Computed values

Within r2SCAN meta-GGA, cubic VFe$_2$Co [F$\bar{4}$3m, cubic] is found to have an unscreened Drude ħω_p of 4.08 eV, a lowest-energy plasmon of 15.43 eV, a solar absorptance α$_s$ (opaque) of 40 %, a visible transmittance T$_{vis}$ at a film thickness of 10 nm of 14 % and an avg. Im ε$_{inter}$ for λ from 800 to 2500 nm of 41. Within r2SCAN meta-GGA, monoclinic La$_2$NiZn [P2$_1$/m, monoclinic] is found to have an unscreened Drude ħω_p of 2.57 eV, a minimum unscreened ħω_p over polarizations of 2.08 eV, a lowest-energy plasmon of 11.75 eV, a quasi-static Q$_{LSPR}$ (−ε$_1$/ε$_2$) at 633 nm of 0.28, a solar absorptance α$_s$ (opaque) of 39 % and a visible transmittance T$_{vis}$ at a film thickness of 10 nm of 27 %. Hf2Ni2Ga [Cmmm] was studied in r2SCAN meta-GGA, where its unscreened Drude ħω_p equals 4.71 eV, its minimum unscreened ħω_p over polarizations equals 3.21 eV, its lowest-energy plasmon equals 15.57 eV, its solar absorptance α$_s$ (opaque) equals 41 %, its visible transmittance T$_{vis}$ at a film thickness of 10 nm equals 29 % and its hyperbolic bandwidth equals 0.00 eV. tetragonal V$_5$MoSb$_2$ [P$\bar{4}$m2, tetragonal] was studied in r2SCAN meta-GGA, where its unscreened Drude ħω_p equals 2.90 eV, its minimum unscreened ħω_p over polarizations equals 2.81 eV, its lowest-energy plasmon equals 20.62 eV, its quasi-static Q$_{LSPR}$ (−ε$_1$/ε$_2$) at 633 nm equals 0.02, its solar absorptance α$_s$ (opaque) equals 38 % and its visible transmittance T$_{vis}$ at a film thickness of 10 nm equals 13 %. Within r2SCAN meta-GGA, hexagonal CaAu$_2$Sn [P6$_3$/mmc, hexagonal] is found to have an unscreened Drude ħω_p of 5.23 eV, a minimum unscreened ħω_p over polarizations of 4.20 eV, a lowest-energy plasmon of 11.60 eV, a quasi-static Q$_{LSPR}$ (−ε$_1$/ε$_2$) at 633 nm of 1.1, a solar absorptance α$_s$ (opaque) of 31 % and a visible transmittance T$_{vis}$ at a film thickness of 10 nm of 43 %. Within r2SCAN meta-GGA, orthorhombic Sr$_2$AuIn$_5$ [Cmcm, orthorhombic] is found to have an unscreened Drude ħω_p of 3.32 eV, a minimum unscreened ħω_p over polarizations of 2.78 eV, a lowest-energy plasmon of 10.56 eV, a quasi-static Q$_{LSPR}$ (−ε$_1$/ε$_2$) at 633 nm of 0.27, a solar absorptance α$_s$ (opaque) of 37 % and a visible transmittance T$_{vis}$ at a film thickness of 10 nm of 20 %. Within r2SCAN meta-GGA, monoclinic Ca$_2$Mg$_3$Rh$_2$ [C2/m, monoclinic] is found to have an unscreened Drude ħω_p of 4.46 eV, a minimum unscreened ħω_p over polarizations of 3.88 eV, a lowest-energy plasmon of 6.91 eV, a quasi-static Q$_{LSPR}$ (−ε$_1$/ε$_2$) at 633 nm of 0.59, a solar absorptance α$_s$ (opaque) of 36 % and a visible transmittance T$_{vis}$ at a film thickness of 10 nm of 37 %. Within r2SCAN meta-GGA, Lu4Ru7Ge6 [Im-3m] is found to have an unscreened Drude ħω_p of 2.30 eV, a lowest-energy plasmon of 17.53 eV, a solar absorptance α$_s$ (opaque) of 46 %, a visible transmittance T$_{vis}$ at a film thickness of 10 nm of 22 % and an avg. Im ε$_{inter}$ for λ from 800 to 2500 nm of 33. tetragonal Hf$_2$MnGa [P4/mmm, tetragonal] was studied in r2SCAN meta-GGA, where its unscreened Drude ħω_p equals 2.80 eV, its minimum unscreened ħω_p over polarizations equals 2.72 eV, its lowest-energy plasmon equals 15.70 eV, its solar absorptance α$_s$ (opaque) equals 47 %, its visible transmittance T$_{vis}$ at a film thickness of 10 nm equals 14 % and its hyperbolic bandwidth equals 0.00 eV. Within r2SCAN meta-GGA, La2MgZn4Ge3 [P-4m2] is found to have an unscreened Drude ħω_p of 2.95 eV, a minimum unscreened ħω_p over polarizations of 2.61 eV, a lowest-energy plasmon of 13.61 eV, a solar absorptance α$_s$ (opaque) of 44 %, a visible transmittance T$_{vis}$ at a film thickness of 10 nm of 19 % and a hyperbolic bandwidth of 0.00 eV. Ta4InAlC2 [P-6m2] was studied in r2SCAN meta-GGA, where its unscreened Drude ħω_p equals 4.70 eV, its minimum unscreened ħω_p over polarizations equals 2.43 eV, its lowest-energy plasmon equals 19.63 eV, its solar absorptance α$_s$ (opaque) equals 47 %, its visible transmittance T$_{vis}$ at a film thickness of 10 nm equals 32 % and its hyperbolic bandwidth equals 0.06 eV. Within r2SCAN meta-GGA, La2RuB10 [Pbam] is found to have an unscreened Drude ħω_p of 2.22 eV, a minimum unscreened ħω_p over polarizations of 1.95 eV, a lowest-energy plasmon of 17.08 eV, a solar absorptance α$_s$ (opaque) of 59 %, a visible transmittance T$_{vis}$ at a film thickness of 10 nm of 36 % and a hyperbolic bandwidth of 0.00 eV. Within r2SCAN meta-GGA, orthorhombic WMo$_2$ [Cmcm, orthorhombic] is found to have an unscreened Drude ħω_p of 7.65 eV, a minimum unscreened ħω_p over polarizations of 7.58 eV, a lowest-energy plasmon of 15.29 eV, a solar absorptance α$_s$ (opaque) of 35 %, a visible transmittance T$_{vis}$ at a film thickness of 10 nm of 15 % and a hyperbolic bandwidth of 0.00 eV. Within r2SCAN meta-GGA, cubic SrCaAgGe [F$\bar{4}$3m, cubic] is found to have an unscreened Drude ħω_p of 3.88 eV, a lowest-energy plasmon of 8.91 eV, an interband absorption onset energy of 0.31 eV, a quasi-static Q$_{LSPR}$ (−ε$_1$/ε$_2$) at 633 nm of 0.13, a solar absorptance α$_s$ (opaque) of 48 % and a visible transmittance T$_{vis}$ at a film thickness of 10 nm of 29 %. Within r2SCAN meta-GGA, hexagonal LaRhPt [P$\bar{6}$m2, hexagonal] is found to have an unscreened Drude ħω_p of 1.63 eV, a minimum unscreened ħω_p over polarizations of 1.53 eV, a lowest-energy plasmon of 9.39 eV, a solar absorptance α$_s$ (opaque) of 43 %, a visible transmittance T$_{vis}$ at a film thickness of 10 nm of 14 % and a hyperbolic bandwidth of 0.00 eV. Within r2SCAN meta-GGA, La2Pd3AuSb4 [P-4m2] is found to have an unscreened Drude ħω_p of 3.44 eV, a minimum unscreened ħω_p over polarizations of 2.95 eV, a lowest-energy plasmon of 13.22 eV, a solar absorptance α$_s$ (opaque) of 44 %, a visible transmittance T$_{vis}$ at a film thickness of 10 nm of 25 % and a hyperbolic bandwidth of 0.00 eV.